DFT results

Al₂ZnY₈(100) (space group C2/m), 8.8 Å thin film by HISS (remark: doubtful: it includes the strain energy of another functional's geometry) => E_surf 1.25 J m⁻²
iron monoboride (FeB) (space group Cmcm), (100) slab, 8.5 Å thin film by MS-B86bl (remark: doubtful: it includes the strain energy of another functional's geometry) => E_surf 3.16 J m⁻²
IrSn4 (space group P4/nbm), (100) surface, 9.5 Å film by DFT (r2SCAN) => E_surf 0.95 J m⁻²
Zn₄Pd₂Pt₃(101̄1) (space group P3̄m1), 10.1 Å thin film by hybrid DFT (HSE06) (remark: doubtful: it includes the strain energy of another functional's geometry) => E_surf 1.49 J m⁻²
CdIn2GeAs4 (space group I-42m), (100) surface, 15.1 Å film by DFT (r2SCAN) => E_surf 1.04 J m⁻²
AgTi₃Te₆(112̄0) (space group R3̄), 13.1 Å thin film by DFT (r2SCAN) (remark: doubtful: it includes the strain energy of another functional's geometry) => E_surf 0.35 J m⁻²
EuCuGa3 (space group I4mm), (100) surface, 4.2 Å film by DFT-PBEsol (remark: not the ground state) => E_surf 1.18 J m⁻²
AuPd₂Hf₂(110) (space group Cmcm), 9.3 Å thin film by hybrid DFT (HSE06) (remark: doubtful: it includes the strain energy of another functional's geometry) => E_surf 1.81 J m⁻²
BaSbAs(112̄0) (space group P3m1), 9.6 Å thin film by r2SCAN+SOC (remark: doubtful: it includes the strain energy of another functional's geometry) => E_surf 0.31 J m⁻²
Ca4Au5In (space group P4/mmm), (110) surface, 10.1 Å film by DFT (r2SCAN) => E_surf 0.64 J m⁻²
In₂Ti₆N(111) (space group Fm3̄m), 9.5 Å thin film by PET-OMat-S (machine-learned potential) => E_surf 1.50 J m⁻²
CuAg₂(100) (space group P4/nmm), 9.9 Å thin film by DFT-PBEsol => E_surf 1.31 J m⁻²